First-principles data

[r²SCAN] BaFMgSb (space group P4/nmm, tetragonal): total magnetic moment per atom = 0.00 μ_B/atom
[r²SCAN+rVV10] BeSn2N2 (space group P212121): total magnetic moment per atom = 0.00 μ_B/atom